Calculated properties

At the r²SCAN+rVV10 level, a neutral vacancy on the Te sublattice (V_Te) in Sr5As2Te2 (Cmcm) shows a change in net magnetic moment per vacancy of 0.00 μB. At the DFT (r2SCAN) level, a neutral vacancy on the O sublattice (V_O) in ordered In0.5Al0.5BO3 (R32) shows a change in net magnetic moment per vacancy of 0.00 μB. According to r²SCAN+rVV10, a neutral vacancy on the O sublattice (V_O) in Sn3PbO8 (P2/m) has a change in net magnetic moment per vacancy of 0.00 μB. At the DFT (r2SCAN) level, a neutral vacancy on the Ir sublattice (V_Ir) in Al12Ir13Si16 (Pm-3m) shows a change in net magnetic moment per vacancy of 0.00 μB. At the DFT (r2SCAN) level, a neutral vacancy on the O sublattice (V_O) in SbB4As3O16 (I-4) shows a change in net magnetic moment per vacancy of 0.00 μB. At the hybrid DFT (HSE06) level, a neutral vacancy on the O sublattice (V_O) in Al4Ga2O9 (P3c1) shows a change in net magnetic moment per vacancy of 0.00 μB. At the DFT (r2SCAN) level, a neutral vacancy on the O sublattice (V_O) in Sn7TiO16 (Immm) shows a change in net magnetic moment per vacancy of 0.00 μB. According to r²SCAN+U, a neutral vacancy on the Zn sublattice (V_Zn) in FeZn3La8Ba4O20 (P-42m) has a change in net magnetic moment per vacancy of 2 μB. At the r²SCAN+rVV10 level, a neutral vacancy on the Zn sublattice (V_Zn) in Be12Zn4Se15 (I-43m) shows a change in net magnetic moment per vacancy of 0.00 μB. According to DFT (r2SCAN), a neutral O vacancy in CaCu5V2O12 (C2) has a change in net magnetic moment per vacancy of -1.92 μB. According to DFT (r2SCAN), a neutral vacancy on the Dy sublattice (V_Dy) in Ru3ThDy3 (R3m) (remark: 4f moments left out) has a change in net magnetic moment per vacancy of 0.00 μB. According to DFT (r2SCAN), a neutral vacancy on the N sublattice (V_N) in Zr2Y2N3 (C2/m) has a change in net magnetic moment per vacancy of 0.00 μB.